According to GGA-PBEsol, Cs$_2$LiGaCl$_6$ (Fm-3m) has a density of 3.656 g/cm^3, a mean distance to the closest neighbouring atom of 2.645 angstrom, a unit-cell parameter a of 10.03 angstrom and a mean distance d$_{avg}$ of the 6 nearest atoms from the Li site of 2.624 angstrom. At the r²SCAN level, SiSn (P63/mmc) shows a density of 5.418 g/cm^3, a mean distance to the closest neighbouring atom of 2.828 angstrom, a unit-cell parameter a of 3.875 angstrom, a unit cell dimension c of 6.921 angstrom and a shortest distance between tin and a neighbouring atom of 2.828 angstrom. At the GGA-PBE level, Ga$_6$BSb$_7$ (R3m) shows a density of 5.369 g/cm^3, a mean distance to the closest neighbouring atom of 2.600 angstrom, a unit-cell parameter a of 4.306 angstrom, a unit cell dimension c of 74.06 angstrom and a mean distance d$_{avg}$ of the 4 nearest atoms from the B site of 2.506 angstrom. At the GGA-PBEsol level, Ga$_2$NP (P3m1) shows a density of 4.953 g/cm^3, a mean distance to the closest neighbouring atom of 2.086 angstrom, a unit-cell parameter a of 3.513 angstrom and a unit cell dimension c of 17.35 angstrom. According to GGA-PBE, SnHf$_3$C$_2$Ge$_2$ (P3m1) has a density of 8.436 g/cm^3, a mean distance to the closest neighbouring atom of 2.371 angstrom, a unit-cell parameter a of 3.484 angstrom, a unit cell dimension c of 15.42 angstrom and an avg. 1NN shell distance (Hf site) of 2.144 angstrom. According to r²SCAN, PtPd (Fd-3m) has a density of 16.57 g/cm^3, a mean distance to the closest neighbouring atom of 2.775 angstrom and a unit-cell parameter a of 7.849 angstrom. At the r²SCAN level, Cu$_2$InGaTe$_4$ (I-4) shows a density of 5.921 g/cm^3, a mean distance to the closest neighbouring atom of 2.615 angstrom, a unit-cell parameter a of 6.130 angstrom, a unit cell dimension c of 12.27 angstrom and a mean distance d$_{avg}$ of the 4 nearest atoms from the Te site of 2.659 angstrom. At the GGA-PBEsol level, GeSiO$_4$ (C2/m) shows a density of 5.276 g/cm^3, a mean distance to the closest neighbouring atom of 1.807 angstrom, a unit-cell parameter a of 8.618 angstrom, a unit-cell parameter b of 5.567 angstrom, a unit cell dimension c of 8.645 angstrom and an angle between the a and c axes of the conventional cell of 90.19 °. According to r²SCAN, BiAlO$_3$ (R-3c) has a density of 8.772 g/cm^3, a mean distance to the closest neighbouring atom of 2.004 angstrom, a unit-cell parameter a of 5.361 angstrom, a unit cell dimension c of 12.96 angstrom and a mean distance d$_{avg}$ of the 3 nearest atoms from the Bi site of 2.372 angstrom. Experiment gives BiAlO3 (perovskite, R3c) a density of 8.201 g/cm³ (from unit-cell volume). According to GGA-PBEsol, dinickel germanide (P6$_3$/mmc) has a density of 9.200 g/cm^3, a mean distance to the closest neighbouring atom of 2.365 angstrom, a unit-cell parameter a of 3.974 angstrom, a unit cell dimension c of 5.014 angstrom and a mean distance d$_{avg}$ of the 11 nearest atoms from the Ge site of 2.508 angstrom. In experiments on it, a = 3.95, c = 5.04 Å (NiAs type). According to r²SCAN, CuRhAs (P-62m) has a density of 9.327 g/cm^3, a mean distance to the closest neighbouring atom of 2.494 angstrom, a unit-cell parameter a of 6.468 angstrom, a unit cell dimension c of 3.559 angstrom and a mean distance d$_{avg}$ of the 11 nearest atoms from the Cu site of 2.769 angstrom. According to GGA-PBEsol, In$_3$AlP$_3$As (P3m1) has a density of 4.526 g/cm^3, a mean distance to the closest neighbouring atom of 2.490 angstrom, a unit-cell parameter a of 4.109 angstrom, a unit cell dimension c of 13.54 angstrom and a mean distance d$_{avg}$ of the 4 nearest atoms from the In site of 2.553 angstrom. At the GGA-PBE level, hexagonal Laves phase TiFe$_2$ shows a density of 6.877 g/cm^3, a mean distance to the closest neighbouring atom of 2.505 angstrom, a unit-cell parameter a of 4.783 angstrom, a unit cell dimension c of 7.777 angstrom and a mean distance d$_{avg}$ of the 6 nearest atoms from the Fe site of 2.394 angstrom. In the lab, it shows a = 4.77, c = 7.79 Å (MgZn2 type (C14)). At the PBE+D3(BJ) level, TaReS$_4$ (P-6m2) shows a density of 7.663 g/cm^3, a mean distance to the closest neighbouring atom of 2.425 angstrom, a unit-cell parameter a of 3.262 angstrom, a unit cell dimension c of 11.65 angstrom and a mean distance d$_{avg}$ of the 6 nearest atoms from the Re site of 2.394 angstrom. According to GGA-PBE, zinc-blende SiGe (F-43m) (+1.2% biaxial strain in the (110) plane) has a density of 3.713 g/cm^3, a mean distance to the closest neighbouring atom of 2.438 angstrom, a shortest Si–neighbor distance in the first coordination shell of 2.438 angstrom, a maximum first-shell Si–neighbour separation r$_{max}$ of 2.453 angstrom and a strain perpendicular to the (110) plane of -0.495 %. According to GGA-PBEsol, ThCo$_2$ (Fd-3m) has a density of 12.91 g/cm^3, a mean distance to the closest neighbouring atom of 2.660 angstrom, a unit-cell parameter a of 7.114 angstrom and a mean distance d$_{avg}$ of the 6 nearest atoms from the Co site of 2.515 angstrom.